First-principles data

According to rMS-RPBEl, FePt$_6$Ag (P4/mmm) has a density of states within about 0.2 eV of the Fermi level of 0.796 states/eV per atom, a spin polarisation near the Fermi level of -3.56 % and a largest spin moment on one atom of 3.432 μB.
At the rev-vdW-DF2 level, NdS3 (Cmcm) (at 2 GPa) shows a density of states within about 0.2 eV of the Fermi level of 0.700 states/eV per atom, a spin polarisation near the Fermi level of 75.20 % and a largest spin moment on one atom of 2.796 μB.